rev-vdW-DF2 run on iPr-amd adsorbed on Al/Co-terminated CoAl(110), iPr-amd: N,N'-diisopropylacetamidinate (remark: this method missed its lab check) finished: ΔE_f (vs. CH4(g), NH3(g), H2(g)) = 5.11 eV
hybrid DFT (HSE06) run on IGZO (P2/m, No. 10), vacant Ga site (Va_Ga), Ga and Zn ordered in rows, charge 0, spin 1/2, about C1 symmetry, nucleus: O with 1 O at 1.32 Å and 1 In at 2.34 Å, part of the defect and with the most spin (remark: the state is in doubt) finished: ¹⁷O hyperfine coupling (A_xx + A_yy + A_zz)/3 = -51.5 MHz, anisotropic ¹⁷O hyperfine coupling constant b (A∥ = a + 2b) = -90.3 MHz, oxygen-17 quadrupole coupling constant (QCC) = 17.4 MHz, η_Q = 0.69, Voronoi spin population of the atom = 0.524 electrons, net s-electron spin within the atom's projector augmented-wave sphere = 0.010 electrons
HSE06 on r2SCAN geometries run on amorphous indium gallium oxide with an atomic In:Ga ratio of 1:1, In atom (neighbours O at 2.04, 2.05, 2.11 and 2.14 Å; nearest metal Ga at 3.35 Å; 4.82 Å from the defect) at an O vacancy (charge +1; the missing O was bonded to 3 Ga; nearest metals Ga at 1.9 Å, Ga at 2.1 Å, Ga at 2.3 Å, Ga at 3.3 Å and In at 3.4 Å) (remark: a learned potential made the glass; the structure isn't a minimum in HSE06; it may ionize in a larger cell; this form is never the stable one in HSE06) finished: s-channel spin population in the atom's projector augmented-wave sphere = 0.004 electrons, p contribution to the atom's net spin in its projector augmented-wave (PAW) sphere = 0.002 electrons, local d spin magnetization in the PAW sphere = 0.001 electrons
optB88-vdW//rev-vdW-DF2 run on AlH(CH3)* on Al-terminated RuAl(100) (remark: the same calculation in rev-vdW-DF2 missed its lab check) finished: ΔE_form with Al(s) and CH4(g) as reference states = 0.05 eV
r2SCAN+rVV10 run on fluorinated rutile SnO2(110) surface with F coverage of 9.3 nm⁻², reaction Sn(CH3)3* + F* + Al(CH3)3(g) → Sn(CH3)4* + AlF(CH3)2(g) at a top Sn atom (originally bonded to 5 O and 1 F), 1.29 nm² cell (remark: not checked against measurements; a state may be metastable; sensitive to the slab's thickness; the last uptake includes an O atom's return to its site) finished: energy change on ligand uptake = 0.58 eV
CCSD(T)//ωB97X-D3(BJ) run on dissociation of an isolated RuCl2Br2 molecule into RuCl2Br and Br⁻ upon capture of a free electron (remark: not checked against measurements; some of this molecule's thresholds have a large triples correction) finished: thermochemical onset at 0 K = -1.34 eV
ωB97X-D3(BJ) run on gaseous In(MeCp)⁺, doublet, cation of: (methylcyclopentadienyl)indium (remark: a structure keeps a stray imaginary mode) finished: vibrational zero-point energy = 2.964 eV
RPBE run on Co monomer on Ta(110) with a quarter of the first-layer atoms replaced by Al (remark: the same calculation in r2SCAN+rVV10 missed its lab check on metal adatoms; the added element's arrangement is assumed) finished: adatom adsorption energy, E_ads = E(slab+atom) − E(slab) − E(atom) = -4.284 eV